Calculated properties

germanium, Al_Ge–S_Ge complex, at the measured lattice, charge 0, spin 1/2, about C3v symmetry, nucleus: Ge with 3 Ge at 2.45 to 2.46 Å and 1 S at 2.51 Å, with the most spin, mean of 3 alike | DD-PBE0 on HSE06 geometries (remark: the cell is far too small for this state; sensitive to the k-mesh; the isotropic part lacks core polarization) | isotropic ⁷³Ge hyperfine constant: -41.4 MHz | anisotropic ⁷³Ge hyperfine coupling constant b (A∥ = a + 2b): -4.68 MHz
rutile germanium dioxide [P4₂/mnm], Cr_Ge, charge -1, spin 3/2, about D2h symmetry, nucleus: Ge with 6 O at 1.86 to 1.94 Å, 3.41 Å from the atom with the most spin, mean of 4 alike | DD-PBE0 on HSE06 geometries (remark: the isotropic part lacks core polarization) | isotropic ⁷³Ge hyperfine constant: -1.54 MHz | anisotropic ⁷³Ge hyperfine coupling constant b (A∥ = a + 2b): -0.10 MHz